First-principles data

1. amorphous In-Ga-O with In:Ga = 3:1, O atom (bonded to 1 In and 2 Ga; 3.44 Å from the defect) at an O vacancy holding one H (charge +1; as H on metal; the missing O was bonded to 1 In and 2 Ga; nearest metals Ga at 1.8 Å, Ga at 2.2 Å, In at 2.3 Å, In at 3.2 Å and Ga at 3.2 Å): HSE06 on r2SCAN geometries (remark: such values missed their lab check; a learned potential made the glass) ¹⁷O quadrupolar coupling constant C_Q 6.33 MHz
2. NiSi [Pnma, no. 62], free-standing [010] nanowire (d = 1.65 nm), wire stoichiometry Ni30Si30, 60 atoms in the 1D unit cell: r2SCAN (remark: partly reconstructed from the ideal cut) mean bond-length relaxation (d_relaxed − d_ideal)/d_ideal from the ideal cut -0.4 %, maximum wire width measured from nucleus to nucleus 15.4 Å
3. BH3_ads on cobalt (0001): rev-vdW-DF2 (remark: this method missed its lab check) Ead (negative = bound) -2.33 eV
4. the reaction MoN(CO)2* → MoN(CO)* + CO* on Mo(110): optB88-vdW//rev-vdW-DF2 (remark: this method puts whole depositions too far uphill) energy change of the surface reaction, each species adsorbed on its own 0.19 eV
5. the gas-phase reaction Co(Me-amd)2 + H2O → Co(OH)(Me-amd) + HMe-amd, Me-amd: N,N'-dimethylacetamidinato: ωB97M(2)//PBE0-D3(BJ) (remark: not checked against measurements; a ground state's spin is unsure) enthalpy change of the reaction at 298 K 59.2 kJ/mol
6. intermediate in the aqueous cleavage of the Sc-O bond of Sc(OH)2(H2O)-OSc(OH)2(H2O) (a cluster model of Sc2O3) by HF with H3O⁺, 3 further explicit waters, etchant at 1 mol/L, its parts already together, a path on which the metal first binds the new group; at this point: with the bond whole and a new group other than water on the metal: ωB97M-V/SMD//B3LYP-D4 Wiberg bond index (WBI) for the Sc-O bond to the departing group 0.48, IAO partial charge of the central Sc 1.42 e, IAO partial charge of the leaving oxygen atom -0.83 e, Wiberg bond index of the newly formed Sc–F bond 0.65
7. HCHO adsorbed on Ru(0001), with a quarter layer of O in hcp hollows (2×2), coverage 0.99 per nm², intact: r2SCAN+rVV10 adsorbate charge state from Bader charge analysis (net charge, electron gain negative) -0.57 e, ΔΦ -0.10 eV
8. CoSi [P2_13, no. 198], In(Co) defect: PBEsol (remark: not checked against measurements; may not be converged with the cell's size) E_f − E_f,min for In sites, Co-rich limit bounded by zero native defect formation energy 4.15 eV, E_f − E_f,min for In sites, Si-rich limit bounded by zero native defect formation energy 0.08 eV, relative formation energy of In (most stable site = 0) at chemical potentials midway between the two limits 2.12 eV
9. monoclinic ZrO2 [P21/c], Cl on O's site, charge +2, spin 1/2, on the O site with 3 Zr at a mean 2.09 Å, about C1 symmetry, nucleus: Zr with 6 O at 2.02 to 2.33 Å and 1 Cl at 2.45 Å, 2.33 Å from the atom with the most spin: HSE06 (remark: this charge is never the stable one) Voronoi spin population of the atom -0.005 electrons, s contribution to the site's PAW-sphere spin magnetisation -0.001 electrons, atomic d spin population ρd (PAW sphere) -0.003 electrons
10. oxygen interstitial (O_i) in a-In-Ga-Zn-O with In:Ga:Zn = 1:4:1, at a site where it rests at charge 0 as a peroxide ion, with O bonded to Ga at 1.96 Å, In at 2.28 Å, and O bonded to Ga at 1.97 Å, Ga at 2.11 Å, Fermi level at the conduction band minimum, against ½O2: HISS (remark: a learned potential made the glass; not checked against measurements, and a related check on crystals missed; a single hole may be bound too weakly; one site in one model) defect formation energy E^f[X^q] for q = -1 0.02 eV
11. a-InGaZnO (In:Ga:Zn = 3:1:2), O atom (bonded to 1 In, 1 Ga and 1 Zn at 1.83 to 2.21 Å), quenched structure 1, no defects: r2SCAN with semicore states (remark: such values missed their lab check; a learned potential made the glass) ¹⁷O quadrupolar coupling constant C_Q 3.09 MHz
12. tetragonal (P42/nmc) ZrO2 with Mg on 6.25% of the cation sites and compensating vacancies on 3.12% of the O sites, clamped to the polar phase's (001) plane at -2% biaxial strain, in its own lowest orientation, one quasi-random Zr30Mg2O62 cell: r2SCAN (remark: not checked against measurements) shortest pseudocubic lattice parameter 4.976 Å, intermediate pseudocubic lattice parameter 5.152 Å, longest cell edge in the pseudocubic setting 5.204 Å